* tetragonal magnesium germanium phosphide [#122], iron incorporated on the germanium sublattice (Fe(Ge)): r2SCAN, against HSE06's band edges defect's donor level, below the conduction-band bottom 1.73 eV, defect's acceptor level, above the valence-band top 0.68 eV, defect's deepest level, from the nearer band edge 0.68 eV, peak of the defect's emission 1.26 eV, defect's classical barrier to capture 2.36 eV
* hexagonal titanium monosulfide [#187], (11-22) slab: DFT-LDA work function 3.46 eV
* HoPtSb [F-43m]: r²SCAN binding energy of a hydrogen-like donor 1.7 meV, orbital radius of a hydrogen-like donor 221.0 Å, static permittivity that screens a point charge 19.6
* triclinic calcium metaplumbate [#2]: r²SCAN bulk modulus 101 GPa
* cubic dysprosium dialuminide [#227]: r²SCAN mean energy of a set of vacancies 1.79 eV
* cubic cesium telluride [#225]: r2SCAN+rVV10 volume 58.0 Å³ per atom
* tetragonal HfPd8 [#139]: r²SCAN net magnetic moment 0.00 μB per atom
* monoclinic Sr3MgSn3 [#12], (20-1) slab: r²SCAN (remark: on (20−1), N next to Sr, H to Sn) energy of NH3's fragments side by side in r2SCAN -0.41 eV